DFT results

Within DFT (r2SCAN), indium at the scandium position (8-fold site) in Sc₅Si₃ [#193] (site fraction 1/30) is found to have a lattice constant a of 7.900 Å, a c of 5.813 Å, an average distance from the dopant site to its 8 nearest neighbors of 2.886 Å and a ΔV_atom/V_atom of -0.032 %.

Within DFT (r2SCAN), the (110) surface of Rh2ZnB [Cmcm] (11.2 Å film) is found to have an electronic DOS in a window of about ±0.2 eV centered on the Fermi energy of 0.393 states/eV per atom.